TaMnNi₂ (space group #123) by PET-OMat-S (machine-learned potential) => polycrystalline shear modulus in the Voigt-Reuss-Hill approximation 92.12 GPa, modulus of elasticity (Hill average) 232.2 GPa, elastic constant C11 213.4 GPa, elastic constant C12 136.7 GPa, elastic constant C13 113.3 GPa, elastic constant C33 308.9 GPa
Sc₂Mn₂Ga₂C (space group #12), at a pressure of 5 GPa by DFT-PBEsol => theoretical band gap 0.00 eV
Mg₅Ag₆Ga (space group #71) by HISS => theoretical band gap 0.00 eV
AgAl4 (space group R-3m) by rev-vdW-DF2 => DOS within ~0.2 eV of EF 0.321 states/eV per atom
V₃B₄ (space group #71) by PBEsol+DMFT => theoretical band gap 0.00 eV
Gd₂Zn₂In (space group #127) by DFT (r2SCAN) => magnetic moment 3.06 μB/atom
InAl₅P₃Sb₃ (space group #156), biaxial ε∥ = +0.8%, (0001) plane by DFT (r2SCAN) => a 4.182 angstrom, c 20.50 angstrom, mass density 3.785 g/cc, average nearest-neighbor distance ⟨dNN⟩ 2.495 angstrom, shortest In nearest-neighbour distance 2.553 angstrom, distance from In to its farthest first-shell neighbor 2.714 angstrom
Cu₂Au₃Sb (space group #65) by PET-MAD-S 1.6 (machine-learned potential) => volume 16.9 Å3/atom
Sr₃Zn₄Si₂ (space group #12), at a pressure of 3 GPa by WC => volume 22.0 Å3/atom
TaNbW₄ (space group #12) by DFT-PBEsol => E_f -0.09 eV/atom
Ba5AuZn4 (space group P4/mmm), +1.5% uniaxial strain along [100] by PET-MAD-S 1.6 (machine-learned potential) => volume 33.4 Å3/atom
Rb₃KCa₂Pb₂ (space group #6) by DFT (r2SCAN) => average distance from the Ca site to its 2 nearest neighbors 3.137 angstrom
Sn₂Ta₂SSe₇ (space group #156), biaxial ε∥ = -1.6%, (0001) plane by rev-vdW-DF2 => DOS within ~0.4 eV of EF 0.358 states/eV per atom, ΔE vs. the undeformed cell 5.750 meV atom⁻¹, average in-plane stress (tensile positive) -2.465 GPa
Cs₂TaBr₆ (space group #225) by DFT-PBEsol (remark: without LO-TO splitting) => maximum zone-center phonon frequency (no LO-TO splitting) 206 1/cm
Y₃Ni₂Cu₃ (space group #189) by DFT-PBEsol => DOS within ~0.2 eV of EF 0.627 states/eV per atom
AlNi5 (space group Cmmm) by hybrid DFT (HSE06) (remark: doubtful: it includes the strain energy of another functional's geometry) => E_f -0.31 eV/atom
CrMnAs2 (space group Pmn21) by MACE-MPA-0 (machine-learned potential) => incompressibility 63 GPa
MgGeZnSe₃ (space group #156) by DFT (r2SCAN) (remark: doubtful: the gap is so narrow that the bands may be inverted) => hole effective mass (harmonic mean over directions) 0.529 m₀
MgTiRh₄Zn₂ (space group #123) by DFT (LDA) => volume 13.4 Å3/atom
Li₃UO₄ (space group #139) by PBEsol0 => theoretical band gap 4.08 eV
BaLa₂CdS₅ (space group #140) by r2SCAN-L => theoretical smallest valence-to-conduction band gap at the same k-point 1.429 eV
Pd₅Hf (space group #65) by DFT (r2SCAN) => DOS within ~0.2 eV of EF 0.365 states/eV per atom
Ti₃Si₅Ge (space group #5), [100] axis strained uniaxially by -0.75% by DFT-PBEsol => DOS within ~0.2 eV of EF 0.418 states/eV per atom, ΔE vs. the undeformed cell 0.763 meV atom⁻¹, applied uniaxial stress (σ > 0 for tension) -2.385 GPa
Cu₂MnHfS₄ (space group #42) by DFT-PBEsol => incompressibility 80 GPa